DFT results

[r²SCAN] LaYZr2 in P4mm: n(Zr 4d) per atom summed over filled states = 3.1, occupied Zr 4d band centre relative to E_F = -1.04 eV
[r²SCAN] Mg1 O6 Pt1 Te1 in P4_2nm, No. 102: n(O 2p) per atom summed over filled states = 5.0, centre of gravity of the occupied O 2p states with respect to the top of the valence band = -3.70 eV
[r²SCAN] S4 Sc5 Sn1 in I4/m, No. 87: n(S 3p) per atom summed over filled states = 4.8, occupied S 3p band centre relative to E_F = -5.39 eV
[r²SCAN] thallium tetrafluoroaluminate (TlAlF4) in C2/c, No. 15: n(F 2p) per atom summed over filled states = 5.7, centre of gravity of the occupied F 2p states with respect to the top of the valence band = -3.12 eV
[r²SCAN] YRhAgAu in Pmmm: n(Y 4d) per atom summed over filled states = 2.1, occupied Y 4d band centre relative to E_F = -3.41 eV, n(Rh 4d) per atom summed over filled states = 8.6, occupied Rh 4d band centre relative to E_F = -2.25 eV, n(Ag 4d) per atom summed over filled states = 9.8, occupied Ag 4d band centre relative to E_F = -5.48 eV
[r²SCAN] Cu1 Ge1 Pd2 in Cmcm, No. 63: n(Pd 4d) per atom summed over filled states = 9.3, occupied Pd 4d band centre relative to E_F = -3.60 eV, n(Cu 3d) per atom summed over filled states = 9.8, occupied Cu 3d band centre relative to E_F = -2.79 eV, n(Ge 4s) per atom summed over filled states = 1.5, occupied Ge 4s band centre relative to E_F = -9.46 eV
[r²SCAN+rVV10] As1 Br1 Cd1 in P2_1/m, No. 11: n(Br 4p) per atom summed over filled states = 5.6, centre of gravity of the occupied Br 4p states with respect to the top of the valence band = -3.06 eV
[r²SCAN+rVV10] SnC5ONH4SCl in P-1, No. 2: n(N 2p) per atom summed over filled states = 2.3, centre of gravity of the occupied N 2p states with respect to the top of the valence band = -6.94 eV, n(H 1s) per atom summed over filled states = 0.6, centre of gravity of the occupied H 1s states with respect to the top of the valence band = -6.33 eV, n(Sn 5s) per atom summed over filled states = 1.8, centre of gravity of the occupied Sn 5s states with respect to the top of the valence band = -4.42 eV
[r²SCAN+rVV10] Al2 S2 Se2 Sr1 in Cccm, No. 66: n(Al 3p) per atom summed over filled states = 1.6, n(Se 4p) per atom summed over filled states = 4.8, centre of gravity of the occupied Se 4p states with respect to the top of the valence band = -1.68 eV, n(S 3p) per atom summed over filled states = 4.9, centre of gravity of the occupied S 3p states with respect to the top of the valence band = -2.03 eV
[r²SCAN] ordered Cs0.5K0.5ClO4 in R-3m, No. 166: n(Cs 5p) per atom summed over filled states = 6.0, centre of gravity of the occupied Cs 5p states with respect to the top of the valence band = -5.19 eV, n(K 3p) per atom summed over filled states = 6.0, centre of gravity of the occupied K 3p states with respect to the top of the valence band = -10.50 eV, n(Cl 3p) per atom summed over filled states = 1.4, centre of gravity of the occupied Cl 3p states with respect to the top of the valence band = -6.98 eV
[r²SCAN] C2 U1 V1 in Pnma, No. 62: n(U 6d) per atom summed over filled states = 2.8, n(U 5f) per atom summed over filled states = 2.7, occupied U 5f band centre relative to E_F = -1.49 eV, n(V 3d) per atom summed over filled states = 3.7, occupied V 3d band centre relative to E_F = -2.56 eV, n(C 2p) per atom summed over filled states = 3.0
[r²SCAN] Ta5Nb6Sb in Immm: n(Ta 5d) per atom summed over filled states = 4.0, occupied Ta 5d band centre relative to E_F = -1.69 eV, n(Nb 4d) per atom summed over filled states = 4.3, occupied Nb 4d band centre relative to E_F = -1.84 eV, n(Sb 5s) per atom summed over filled states = 1.4, occupied Sb 5s band centre relative to E_F = -10.76 eV
[r²SCAN] Ca6 Pd5 Pt1 in Cmmm, No. 65: n(Pd 4d) per atom summed over filled states = 9.7, occupied Pd 4d band centre relative to E_F = -2.63 eV, n(Pt 5d) per atom summed over filled states = 9.5, occupied Pt 5d band centre relative to E_F = -2.76 eV
[r²SCAN] Ce2 H1 N5 W2 in Amm2, No. 38: n(N 2p) per atom summed over filled states = 4.0, occupied N 2p band centre relative to E_F = -4.41 eV, n(H 1s) per atom summed over filled states = 1.2, occupied H 1s band centre relative to E_F = -6.12 eV
[r²SCAN+U] Rb2KNiF6 in I4/mmm: n(Rb 4p) per atom summed over filled states = 6.0, centre of gravity of the occupied Rb 4p states with respect to the top of the valence band = -8.45 eV, n(K 3p) per atom summed over filled states = 6.0, centre of gravity of the occupied K 3p states with respect to the top of the valence band = -10.70 eV, n(Ni 3d) per atom summed over filled states = 7.9, centre of gravity of the occupied Ni 3d states with respect to the top of the valence band = -3.27 eV
[r²SCAN] CdThTeO6 in P-31c: n(Te 5s) per atom summed over filled states = 0.7, centre of gravity of the occupied Te 5s states with respect to the top of the valence band = -8.99 eV, n(Te 5p) per atom summed over filled states = 1.2, centre of gravity of the occupied Te 5p states with respect to the top of the valence band = -5.04 eV, n(O 2p) per atom summed over filled states = 5.0, centre of gravity of the occupied O 2p states with respect to the top of the valence band = -2.15 eV
[r²SCAN] Ti3NbC2P2 in P3m1: n(Ti 3d) per atom summed over filled states = 2.8, occupied Ti 3d band centre relative to E_F = -2.67 eV, n(Nb 4d) per atom summed over filled states = 4.1, n(C 2p) per atom summed over filled states = 3.3, occupied C 2p band centre relative to E_F = -3.45 eV, n(P 3p) per atom summed over filled states = 3.7
[r²SCAN+rVV10] As1 Ba1 Mg1 Sb1 Sr1 in Cmc2_1, No. 36: n(Ba 5p) per atom summed over filled states = 6.0, centre of gravity of the occupied Ba 5p states with respect to the top of the valence band = -13.29 eV, n(Sb 5s) per atom summed over filled states = 1.8, centre of gravity of the occupied Sb 5s states with respect to the top of the valence band = -8.27 eV, n(Sb 5p) per atom summed over filled states = 4.9, centre of gravity of the occupied Sb 5p states with respect to the top of the valence band = -1.39 eV
[r²SCAN] Al3 Cu2 Hf3 Ni1 in P-62m, No. 189: n(Al 3p) per atom summed over filled states = 2.6, occupied Al 3p band centre relative to E_F = -3.18 eV
[r²SCAN] Ca1 O6 Si1 Te1 in P312, No. 149: n(Si 3p) per atom summed over filled states = 0.8, centre of gravity of the occupied Si 3p states with respect to the top of the valence band = -4.36 eV, n(Te 5s) per atom summed over filled states = 0.7, centre of gravity of the occupied Te 5s states with respect to the top of the valence band = -9.19 eV, n(Te 5p) per atom summed over filled states = 1.3, centre of gravity of the occupied Te 5p states with respect to the top of the valence band = -5.00 eV
[r²SCAN] Hf1 Rh4 in I4/m, No. 87: n(Hf 5d) per atom summed over filled states = 2.8, occupied Hf 5d band centre relative to E_F = -3.06 eV, n(Rh 4d) per atom summed over filled states = 8.2, occupied Rh 4d band centre relative to E_F = -2.79 eV
[r²SCAN] As2 Na2 Si1 in Ibam, No. 72: n(Si 3p) per atom summed over filled states = 2.5, n(As 4s) per atom summed over filled states = 1.7, centre of gravity of the occupied As 4s states with respect to the top of the valence band = -10.15 eV, n(As 4p) per atom summed over filled states = 4.1, centre of gravity of the occupied As 4p states with respect to the top of the valence band = -2.24 eV
[r²SCAN] Ge3 Pt1 Sr3 in C2/m, No. 12: n(Pt 5d) per atom summed over filled states = 9.1, occupied Pt 5d band centre relative to E_F = -3.34 eV, n(Ge 4s) per atom summed over filled states = 1.6, occupied Ge 4s band centre relative to E_F = -8.28 eV, n(Ge 4p) per atom summed over filled states = 3.4, occupied Ge 4p band centre relative to E_F = -2.17 eV
[r²SCAN+rVV10] Ba1 Ga1 Sr1 in I4mm, No. 107: n(Ba 5p) per atom summed over filled states = 6.0, occupied Ba 5p band centre relative to E_F = -14.29 eV, n(Ga 4s) per atom summed over filled states = 1.7, occupied Ga 4s band centre relative to E_F = -5.70 eV, n(Ga 4p) per atom summed over filled states = 3.0, occupied Ga 4p band centre relative to E_F = -1.10 eV